Simulation summary

Calculations on the magnesium–zinc complex (Mg(Ga)–Zn(Ga)) in β-Ga2O3 (space group C2/m) (charge 0, spin 1, on the Ga site with 4 O at a mean 1.84 Å and the Ga site with 6 O at a mean 2.00 Å, about C1 symmetry, nucleus: Zn with 4 O at 1.86 to 2.01 Å, part of the defect, 1.98 Å from the atom with the most spin) with PBEsol on HSE06 geometries (remark: the ground state is unsure) yield a C_Q(⁶⁷Zn) of -22.9 MHz and a spin density integrated over the atom's Voronoi cell of 0.030 electrons.
With rev-vdW-DF2, we obtain for AlH(CH3)2 adsorbed on Al/Co-terminated CoAl(110) precovered with 6.6 Cl per nm² (0.91 nm² cell) a Bader charge on the adsorbate (net) of 0.27 e, an adsorbate-induced work function change of -0.05 eV and a harmonic ν_max of the adsorbate of 3029 cm⁻¹.
Calculations on an O atom (bonded to 2 Ga and 1 Zn; 2.66 Å from the defect) at an O vacancy holding two H (charge +2; as one H on metal and a hydroxyl; the missing O was bonded to 2 Ga and 1 Zn; nearest metals Ga at 1.7 Å, Ga at 1.9 Å, Zn at 2.3 Å, Zn at 2.7 Å and Ga at 3.4 Å) in amorphous Ga-Zn mixed oxide with a molar Ga-to-Zn ratio of 1:1 with LAK on r2SCAN geometries (remark: such values missed their lab check; a learned potential made the glass) yield a ¹⁷O quadrupolar coupling constant C_Q of 4.08 MHz.
Calculations on the vacancy–hydrogen complex (Vac(In)–H(i)) in zinc-blende InP (space group F-43m) (charge -1, spin 1/2, about Cs symmetry, nucleus: P with 3 In at 2.51 to 2.53 Å, 4.04 Å from the atom with the most spin, mean of 2 alike) with hybrid DFT (HSE06) yield a spin density integrated over the atom's Voronoi cell of 0.021 electrons, a l = 0 projected spin population in the atom's PAW sphere of 0.003 electrons and a p-projected spin magnetization within the atom's PAW sphere of 0.010 electrons.